DFT results

| formula | space group | theory | result |
|---|---|---|---|
| VP2S6 | Fdd2, orthorhombic | r2SCAN+rVV10 | largest local moment 1.15 μ_B; magnetization 0.06 T; ferromagnetic stabilization energy relative to the lowest competing magnetic order 9 meV per magnetic atom |
| NiAs-type PtSb | P63/mmc | derived from r2SCAN and from the RPA on formation and cohesion (on PBE's orbitals) | shift in formation energy E_f due to the RPA correction 0.01 eV/atom |